First-principles data

CoSi2 (Fm-3m), free-standing 3.1 nm thick (100) film, 23 atomic layers, both faces Si-terminated by r2SCAN -> Fermi-level DOS per atom 0.341 states/(eV atom)
amorphous indium gallium zinc oxide with an atomic ratio of In:Ga:Zn = 2:1:2, O atom (bonded to 2 In and 2 Zn; 3.59 Å from the defect) at interstitial H (charge -1; as a hydroxyl; nearest metals Zn at 2.6 Å, In at 2.7 Å, In at 2.7 Å, In at 2.8 Å and Zn at 3.0 Å) by r2SCAN (remark: such values missed their lab check; a learned potential made the glass; metals trap two of the electrons, and in HSE06 such forms are almost never as stable as charge +1; includes a lasting rearrangement of the glass) -> ¹⁷O C_Q -2.29 MHz, asymmetry parameter η of the electric field gradient tensor 0.66
monoclinic HfO2 (P21/c), Cu on Hf's site, charge -1, spin 1, about C1 symmetry, nucleus: Cu with 6 O at 1.92 to 2.31 Å, part of the defect and with the most spin by DD-PBE0 on HSE06 geometries (remark: the ground state is unsure) -> N↑ − N↓ in the atom's Voronoi cell 1.016 electrons
clean platinum (111) surface, reaction Ru(tmm)(CO)3 → Ru(tmm)(CO)2* + CO* (Ru(tmm)(CO)3 = tricarbonyl(trimethylenemethane)ruthenium) at a full inhibitor layer of trimethoxy(propyl)silane (bound by Si(nPr)(OMe)3 → SiC6H15O3* + ½ H2; 1.8 per nm²), A = 1.67 nm² per cell by optB88-vdW//r2SCAN+rVV10 (remark: not checked against measurements; from a constrained structure, not a true saddle; the inhibitors move aside, over an unknown barrier; the top may be a constrained point on the way into the layer) -> saddle-point energy relative to the isolated reactants -0.74 eV, ΔETS, inhibited minus uninhibited surface, each at its best site 2.28 eV
gallium nitride (GaN), titanium at an interstitial site, at the lowest point of the migration energy curve by PBEsol (remark: not checked against measurements) -> defect relaxation volume in charge state +2 at EF = E_VBM 14.9 Å3, trace of the relaxation volume tensor for q = +2, EF at the CBM 26.1 Å3
the first transition state in the aqueous cleavage of the Si-O bond of Si(C3H7)(OH)2-OSiH3 (a cluster model of a low-k film or a silane's monolayer) by F⁻, 3 further explicit waters, etchant at 1 mol/L, associative path; at this point: Si-F forms by B3LYP-D4/C-PCM -> d(Si–O) for the bond to the leaving group 1.676 Å, imaginary frequency magnitude 151 cm^-1, forming Si–F bond distance 2.265 Å, angle of the bond being formed to the leaving-group bond 171 deg
amorphous SiO2 with 4.1 OH per nm², carrying the product of O-H* + Mo(PhEt)2 → O-Mo(PhEt)(PhEt·H)*, reaction Mo(PhEt)(PhEt·H)* + H2 → MoH(PhEt)* + PhEt·H2, A = 1.45 nm² per cell by HSE06-D3(BJ)//r2SCAN+rVV10 (remark: not checked against measurements; a lower path may exist; one patch of a glass that a learned potential made; the precursor's own reaction is doubtful; the slab has a lower form) -> ETS − EIS, with the adsorbed state as initial state (IS) 0.89 eV, saddle-point energy relative to the isolated reactants 0.79 eV
amorphous Ta2O5 film surface with an areal OH density of 4.7/nm², reaction O-H* + MoO2Br2 → O-MoO2Br* + HBr, 1.27 nm² surface unit cell, gas-phase pressure of 10 Pa by transition-state theory on rev-vdW-DF2//r2SCAN+rVV10 (remark: this method missed its lab check on sticking probabilities; a lower path may exist; includes a surface proton's move; one patch of a glass that a learned potential made; the slab has a lower form; with estimated vibrations) -> Arrhenius activation energy Ea with the adsorbed state as initial state, T = 250 °C 0.61 eV, lg(k/s⁻¹) for the reaction starting from the adsorbed state, 250 °C 7.7
single Si-for-N substitution at an inner site of unsupported monolayer WSi2N4 by r2SCAN+rVV10 + spin-orbit coupling (remark: the same atoms are lower as another defect; such values missed their lab check) -> charge-state transition level (−1/0) referenced to the VBM 0.48 eV, charge-state transition level (−1/0) under the CBM 1.75 eV, charge-state transition energy E(0/-1) on the absolute vacuum scale -4.73 eV
first intermediate in the aqueous cleavage of the Si-O bond of Si(OH)2-O in the ring Si(OH)2O(SiH2O)4 (a cluster model of SiO2) by HF2⁻, 3 further explicit waters, etchant at 1 mol/L, associative path; at this point: adduct by B3LYP-D4/C-PCM -> d(Si–O) for the bond to the leaving group 1.746 Å, interatomic distance between Si and F in the new bond 1.766 Å, angle between the newly formed bond and the leaving-group bond 179 deg
zinc-blende GeSi (F-43m), S on Ge's site by r2SCAN with HSE06 band edges (remark: such peaks were too low in GaN) -> emission peak energy for radiative hole capture in charge state 0 0.66 eV
reactant complex of the gas-phase reaction Hf(CH3O)3Cp + HOSiH2OSiH2OH → Hf(OSiH2OSiH2OH)(CH3O)3 + CpH, singlet; path: direct proton transfer from the second OH; second reactant: a molecular model of a pair of neighbouring silanols; surface modeled: silica by ωB97X-D3(BJ) -> r_Hf–C (bond cleaved in the reaction) 2.52 Å, Mayer bond index of the Hf-C bond that the reaction cleaves 1.69, H-O distance (shorter bond that the reaction breaks) 0.96 Å, H-O Mayer bond order (shorter bond that the reaction breaks) 0.91, H-O distance (longer bond that the reaction breaks) 0.97 Å, H-O Mayer bond order (longer bond that the reaction breaks) 0.89
boron- and lutetium-codoped wurtzite AlN, with 8.33% and 8.33% of cation sites occupied, respectively, cell and ions relaxed to zero stress, one Al40B4Lu4N48 SQS cell, single ferroelectric domain by r2SCAN (remark: not checked against measurements) -> piezoelectric tensor component e33 1.54 C/m², piezoelectric tensor component e31 -0.47 C/m², piezoelectric tensor component e15 -0.24 C/m², effective piezoelectric stress coefficient e31,f of a clamped film -1.01 C/m²
single ruthenium adatom at a B step with a triangular microfacet on Ru(0001), with Si in every third edge site by transition-state theory on r2SCAN+rVV10 with PBEsol's prefactor (remark: this method missed its lab check on barriers; functionals disagree on its spin; the slab's magnetism may be an artefact; the added element's arrangement is assumed) -> rate constant k(25 °C) per path for descent of the step by hopping 0.17 s⁻¹, rate constant k(100 °C) per path for descent of the step by hopping 74 s⁻¹, rate constant k(250 °C) per path for descent of the step by hopping 73000 s⁻¹, rate constant k(400 °C) per path for descent of the step by hopping 3.3e+06 s⁻¹
ordered Hf0.5Zr0.5O2 (#7), substitutional iron impurity at the hafnium site, polar orthorhombic phase, Hf and Zr in alternate (001) planes, charge +2, spin 2, about C1 symmetry, nucleus: O with 1 Fe at 1.88 Å, 1 Hf at 2.16 Å and 1 Zr at 2.33 Å, 1.88 Å from the atom with the most spin by PBEsol on HSE06 geometries (remark: a lower, rearranged state exists; the ground state is unsure; the sign means little, as η is near 1) -> ¹⁷O CQ 5.10 MHz
amorphous InGaZnO4 quenched at 270 K/ps, O atom (bonded to 1 In, 1 Ga and 1 Zn; 3.49 Å from the defect) at an O vacancy holding one H (charge -1; as H on metal; the missing O was bonded to 2 In, 1 Ga and 1 Zn; nearest metals In at 1.9 Å, Ga at 1.9 Å, Zn at 2.0 Å, In at 2.7 Å and Ga at 3.6 Å) by r2SCAN (remark: such values missed their lab check; a learned potential made the glass; it may ionize in a larger cell; metals trap two of the electrons, and in HSE06 such forms are almost never as stable as charge +1) -> ¹⁷O C_Q 5.57 MHz, asymmetry parameter η of the electric field gradient tensor 0.20